Calculated properties

## monoclinic HfO$_2$, C-H pair ($\mathrm{C_{O}}$–$\mathrm{H_{i}}$), O site with Hf coordination number 4 and average bond distance 2.20 Å, supercell moment 1 μB for charge -2, 0 μB for charge -3
DFT-HSE06 results
remark: one charge is never the lowest (negative U); the pair isn't bound at some charges; the host also self-traps holes; such energies were too low in their lab check
vertical photoluminescence energy for hole capture at charge -3: 2.20 eV
vertical optical transition energy for hole ionization at q = -2: 4.14 eV